DFT results

We ran PBEsol molecular dynamics on one impact of a neutral 25 eV He atom on p(2×2)-reconstructed Si(100) (initially bare, buckled dimers) after an uptake of 13.5 F atoms nm⁻² (perpendicular incidence, target point 0.1 Å from the highest Si, line 1.30 Å from F lying 0.8 Å above the top and 1.50 Å from F lying 0.6 Å above the top, substrate at 0 K) (remark: not checked against measurements; the pseudopotentials make the closest collision's repulsion too low; one trajectory, not a mean) and found that its kinetic energy of the reflected He is 16.35 eV and its share of its energy that the reflected He keeps is 65.4 %.